Calculated properties

With optPBE-vdW, we obtain for Cu incorporated on the Au sublattice in AlAuTa2 (Immm) (sublattice concentration 1/9) a mean density of states in a window of roughly ±0.4 eV centred on EF of 0.610 states/eV per atom.

With HSE, we obtain for Ag substituting for Ti in TiW7 (P-4m2) (1 in 4) a mean density of states in a window of roughly ±0.4 eV centred on EF of 0.499 states/eV per atom.

Calculations on AuMgSr (Pnma) with GGA-PBEsol yield a mean density of states in a window of roughly ±0.4 eV centred on EF of 0.535 states/eV per atom.

Calculations on Hf incorporated on the Ta sublattice in GeTaY (I4/mmm) (sublattice concentration 1/10) with HISS yield a mean density of states in a window of roughly ±0.4 eV centred on EF of 0.639 states/eV per atom.